{"compound": "rutile GeO2", "space_group": "P42/mnm", "method": "HSE06", "total magnetic moment per atom [μB/atom]": 0.00}
{"compound": "NiSnS2Br2", "space_group": "R-3m", "method": "r²SCAN+rVV10", "remark": "the magnetic order is undecided", "total magnetic moment per atom [μB/atom]": 0.33}
{"compound": "Ra3BaPt2", "space_group": "P-3m1, no. 164", "method": "r²SCAN", "total magnetic moment per atom [μB/atom]": 0.00}
{"compound": "ThBi2Te", "space_group": "Cmcm, no. 63", "method": "vdW-DF-cx", "total magnetic moment per atom [μB/atom]": 0.00}